1. CsSrLaBr6 (space group P-31c): r2SCAN+rVV10 atomic volume 43.1 Å³/atom
2. Cs2CaMnBr6 (space group P-3m1): r2SCAN+U+rVV10 atomic volume 34.1 Å³/atom
3. Mg5MnCl12 (space group C2/m): r2SCAN+U+rVV10 atomic volume 22.2 Å³/atom
4. Cu3GeTe4 (space group I-42m): r2SCAN+rVV10 atomic volume 25.8 Å³/atom
5. Sr8GaSn2 (space group C2/m): r2SCAN atomic volume 39.9 Å³/atom
6. Ba2InSn7 (space group P-4m2): r2SCAN atomic volume 32.5 Å³/atom
7. La3Co2Ga2N3 (space group I4/mmm): r2SCAN atomic volume 16.8 Å³/atom
8. C17H8Br2O3 (space group C2/c): r2SCAN+rVV10 atomic volume 11.3 Å³/atom
9. Sr4BiI5 (space group C2/m): r2SCAN+rVV10 atomic volume 44.0 Å³/atom
10. LaCo6As4 (space group P-6m2): r2SCAN atomic volume 14.1 Å³/atom
11. IrCdTlH6 (space group P312): r2SCAN atomic volume 13.1 Å³/atom
12. Sr2CdPtO6 (space group P21/c): r2SCAN atomic volume 13.6 Å³/atom
13. barium hexafluoroarsenate (space group P1): r2SCAN+rVV10 atomic volume 14.1 Å³/atom
14. Ba2Au4AlSn3 (space group P-4m2): r2SCAN atomic volume 25.4 Å³/atom
15. Sc4Nb2Ge3C3 (space group C2/c): r2SCAN atomic volume 15.7 Å³/atom
16. Ce2YNi2Si2 (space group R-3m): r2SCAN atomic volume 18.6 Å³/atom